Pb<sub>4</sub>S<sub>3</sub>Se<sub>2</sub>Sn<sub>4</sub>Te<sub>3</sub> (Pm) by PET-OMat-S (machine-learned potential) => Voigt–Reuss–Hill shear modulus 15.07 GPa, aggregate Young's modulus Y (VRH) 38.31 GPa, highest Gamma-point phonon wavenumber of the calculated cell 205.8 cm^-1, mixing enthalpy with respect to R3m Pb<sub>2</sub>Sn<sub>2</sub>SeTe<sub>3</sub> and R3m Pb<sub>2</sub>Sn<sub>2</sub>SeS<sub>3</sub> 29.33 meV/atom, polycrystalline Poisson's ratio ν (Hill average) 0.271, polycrystalline longitudinal sound velocity 2.728 km s⁻¹
Zr3Te, (110) film, about 10 Å thick by LDA => DOS near E<sub>F</sub> (about ±0.2 eV) 1.122 states/eV per atom
AlSb<sub>2</sub>Sr<sub>6</sub> (P-62m) by PBEsol => DOS near E<sub>F</sub> (about ±0.2 eV) 0.854 states/eV per atom
BaPPd<sub>2</sub>Sb (I4/mmm), neutral V<sub>Ba</sub>, relative to the pure elements, supercell of 30 atoms by PBEsol => E<sub>f</sub> 4.24 eV